DFT results

Within rev-vdW-DF2, Al(hfac)(CH3)2 adsorbed on Rh(111) (hfac: hexafluoroacetylacetonate) (remark: a bond is so stretched that an adsorbate may be little more than its pieces; some starts fell apart, so it may be short-lived) is found to have a longest Al-O bond length within the adsorbate of 1.87 Å, a longest O-C bond length within the adsorbate of 1.40 Å, a longest C-C bond length within the adsorbate of 1.53 Å and a longest C-F bond length within the adsorbate of 1.36 Å.